Calculated properties

| crystal | space group | method | result |
|---|---|---|---|
| Rb2CaSi4O10 | P-1 | r²SCAN | per-atom electron population of the occupied Rb(4p) states 6.0; centroid of the occupied Rb 4p PDOS (E<sub>VBM</sub> = 0) -8.63 eV; per-atom electron population of the occupied Si(3p) states 0.9; centroid of the occupied Si 3p PDOS (E<sub>VBM</sub> = 0) -4.57 eV; per-atom electron population of the occupied O(2p) states 5.2; centroid of the occupied O 2p PDOS (E<sub>VBM</sub> = 0) -2.57 eV |
| Zr<sub>2</sub>NiPdAu<sub>2</sub>In<sub>2</sub> | No. 115 | r²SCAN | volume-normalized absorption cross section of a small nanosphere in water (400–700 nm) 14 μm²/μm³; volume-normalized absorption cross section of a small nanosphere in water (700–1350 nm) 7.0 μm²/μm³ |
| Zr<sub>2</sub>Ni<sub>2</sub>Sn | No. 136 | r²SCAN | free-carrier plasma frequency 2.39 eV; Fermi-surface rms average of v<sub>F</sub> 2.66 ×10⁵ m/s; product of electrical resistivity ρ and carrier mean free path λ 25.1 ×10⁻¹⁶ Ω m²; ω<sub>p</sub>,min 2.17 eV; largest principal plasma frequency 2.78 eV; product of bulk resistivity and mean free path (ρ<sub>0λ</sub>) along the optimal axis 18.5 ×10⁻¹⁶ Ω m² |
| Ag<sub>3</sub>HfF<sub>8</sub> | No. 221 | r²SCAN | Ag local moment 0.25 μ_B; F local moment 0.03 μ_B |
| K4Cu3Br10 | I4/mmm | r2SCAN+U+rVV10 | free-carrier plasma frequency 2.20 eV; Fermi-surface rms average of v<sub>F</sub> 4.36 ×10⁵ m/s; product of electrical resistivity ρ and carrier mean free path λ 48.6 ×10⁻¹⁶ Ω m²; ω<sub>p</sub>,min 0.41 eV; largest principal plasma frequency 2.68 eV; product of bulk resistivity and mean free path (ρ<sub>0λ</sub>) along the optimal axis 33.1 ×10⁻¹⁶ Ω m² |
| AcMg<sub>3</sub>P<sub>3</sub> | No. 148 | HSE06 | theoretical band gap 2.01 eV |
| UHBrCl | R3m | r2SCAN+rVV10 | magnetization M 0.00 Bohr magnetons per atom |
| YMgRh<sub>4</sub>Al<sub>2</sub> | No. 123 | r²SCAN | 4d-projected local density of states at the Fermi level per eV per yttrium atom 0.16; 4d-projected local density of states at the Fermi level per eV per rhodium atom 0.25; 3p-projected local density of states at the Fermi level per eV per aluminum atom 0.21 |